Computed values

Q: What does r2SCAN with HSE06 band edges give for a vacant cadmium site (VCd) in tetragonal BeCdGe2P4 (I-4) (in the growth that favours it most) (remark: further charges may be stable)?
A: The formation energy with Fermi level in mid gap is 1.78 eV.